First-principles data

With r²SCAN on HSE06 geometries, we obtain for the (N_C + Si_C) complex in 4H-silicon carbide (P63mc, no. 186) (4H crystal, complex on hexagonal (h) and cubic (k) carbon sites, Q = 0, electron spin 1/2, roughly Cs geometry) (remark: this charge is never the stable one) a N↑ − N↓ summed over all C atoms of 0.26 electrons, a N↑ − N↓ summed over all N atoms of 0.06 electrons and a N↑ − N↓ summed over all Si atoms of 0.68 electrons. With PBEsol on HSE06 geometries, we obtain for the (C_O + S_O) complex in monoclinic gallium oxide (S = 1/2 center of charge +1 and roughly C1 symmetry, on one O site coordinated by 3 Ga at 1.91 Å on average and another by 3 Ga at 1.91 Å on average) (remark: this charge is never the stable one) a N↑ − N↓ summed over all C atoms of 0.57 electrons, a N↑ − N↓ summed over all Ga atoms of 0.10 electrons, a N↑ − N↓ summed over all O atoms of 0.19 electrons and a N↑ − N↓ summed over all S atoms of 0.14 electrons. Calculations on Fe on C's site in C (Fd-3m) (charge +1, spin 1/2, about D2d symmetry) with DD-PBE0 on HSE06 geometries yield a N↑ − N↓ summed over all C atoms of -0.14 electrons and a N↑ − N↓ summed over all Fe atoms of 1.14 electrons.